interstitial C at the asymmetric 52.2° grain boundary (3 -4 0)/(2 -11 10) (Σ75) in fcc Cu, site ranked 24 of 70 from the most stable by a learned potential, 1.04 solute atoms per nm² / r2SCAN / shortest C-Cu distance: 1.94 Å / Bader charge of the C solute: -1.02 e / Voronoi volume of the C solute: 7.7 Å³